- amorphous Si3N4 film surface with NH2 and NH site densities of 4.3 and 4.3 nm⁻², respectively, reaction [C2H3O2]* + MoCp2H2 → H* + [C2H3O2]MoH(C5H5)2 (MoCp2H2 = bis(cyclopentadienyl)dihydridomolybdenum) at a full inhibitor layer of acetic acid (bound by AcOH + NH2* → C2H3O2* + NH3; 4.3 per nm²), simulation cell cross-section 1.16 nm²: r²SCAN+rVV10 (remark: one patch of a glass that a learned potential made; the slab has a lower form) reacting Mo-O distance at the transition state 2.75 Å, reacting H-Si distance at the transition state 1.52 Å, reacting Mo-H distance at the transition state 2.44 Å, reacting O-Si distance at the transition state 2.04 Å
- clean Cu(111), reaction Ru(EtCp)2 → C14H17Ru* + H* (by C-H scission; Ru(EtCp)2 = bis(ethylcyclopentadienyl)ruthenium) at a full inhibitor layer of thiophene (bound by thiophene → C4H3S* + ½ H2; 4.7 per nm²), at a gas pressure of 10 Pa, in a 1.48 nm² simulation cell: transition-state theory on rev-vdW-DF2//r²SCAN+rVV10 (remark: not checked against measurements; a higher saddle may lie on the way; an unconfirmed saddle; assumes that the H is carried off; the inhibitors move aside, over an unknown barrier; with estimated vibrations) log10 of the net rate per site in s⁻¹, ignoring competing reactions (150 °C) -25.9, log10 of the net rate per site in s⁻¹, ignoring competing reactions (250 °C) -21.0, log10 of the net rate per site in s⁻¹, ignoring competing reactions (350 °C) -17.7
- clean W(110), MoCl5 adsorbed on a full inhibitor layer of FC6H4NH2 (bound by FC6H4NH2 → C6H5NF* + ½ H2; 2.7 per nm²), less one molecule per cell,, simulation cell cross-section 1.48 nm²: r²SCAN+rVV10 shortest distance from the molecule's Cl to the surface's W 2.46 Å, shortest distance from the molecule's Mo to the surface's W 2.58 Å, height of the precursor's Mo above the undisturbed layer's top heavy atom -0.9 Å, net Bader charge of the adsorbed molecule -1.73 e
- unpassivated a-HfO2 slab without adsorbates, tetrakis(dimethylamido)hafnium adsorbed on a full inhibitor layer of aniline (bound by aniline → C6H6N* + H*; 1.7 per nm²), at a gas pressure of 10 Pa, in a 1.19 nm² simulation cell: transition-state theory on rev-vdW-DF2//r²SCAN+rVV10 (remark: not checked against measurements; one patch of a glass that a learned potential made; with estimated vibrations) log10 of the equilibrium fractional coverage by the intact molecule, ignoring reactions (250 °C) -6.2